First-principles data

[r²SCAN+U+rVV10] AgCrF6 (space group #2): me* at 12° from [10−1] = 2.9 m₀, me* at 19° from [111] = 7.2 m₀, me* at 7° from [1−11] = 20 m₀
[r²SCAN+rVV10] AcAgS2 (space group #113): in-plane (ab) electron effective mass = 0.34 m₀, electron effective mass along the c axis = 0.30 m₀